First-principles data

CuMgInTe3 (Cm) by r2SCAN+rVV10 -> nearest-neighbour bond length d(Cu–Te) 2.57 Å, nearest-neighbour bond length d(In–Te) 2.77 Å, nearest-neighbour bond length d(Mg–Te) 2.77 Å
Na5Zr2F13 (C2/m) by r2SCAN meta-GGA -> nearest-neighbour bond length d(Zr–F) 2.05 Å, nearest-neighbour bond length d(Na–F) 2.28 Å